Computed values

compound & system & theory & remark & no. of broken back bonds (whole cell) \\
\hline
initially unpassivated silicon (111), 2×2 adatom model with rest atoms, after adsorbing 15.6 bromine atoms per nm² & lateral cell area of 1.53 nm² & r2SCAN+rVV10 & a rebuilt layer, which a real surface needn't reach & 15 \\
initially unpassivated 4H-SiC(11-20) with 3.7 nm⁻² adsorbed F & lateral cell area of 1.07 nm² & r2SCAN+rVV10 & - & 0 \\
Cl-adsorbed Rh(111) (θ = 5.4 Cl/nm², initially adsorbate-free surface) & lateral cell area of 0.75 nm² & r2SCAN+rVV10 & r2SCAN+rVV10's magnetism here may be an artefact & 0 \\
reconstructed fluorinated rutile TiO2(110) surface exposing terminal and bridging F, following replacement of 5.2 O per nm² with 2 F each & lateral cell area of 1.15 nm² & r2SCAN+rVV10 & a rebuilt layer, which a real surface needn't reach; sensitive to the slab's thickness & 12 \\
initially bare rutile SnO2(110), after replacing 7.0 O per nm² by S & lateral cell area of 1.29 nm² & r2SCAN+rVV10 & sensitive to the slab's thickness & 0 \\
initially bare NbN(100), after adsorbing 2.6 H per nm² & 0.78 nm² cell & r2SCAN+rVV10 & - & 0 \\
clean (110) surface of rutile-phase GeO2 following HF adsorption to a coverage of 2.8 molecules/nm² & lateral cell area of 1.07 nm² & r2SCAN+rVV10 & sensitive to the slab's thickness & 0 \\
a rearranged form of bare C54-TiSi2(001), after adsorbing 11.5 I per nm² & 1.57 nm² cell & r2SCAN+rVV10 & a rebuilt layer, which a real surface needn't reach & 29 \\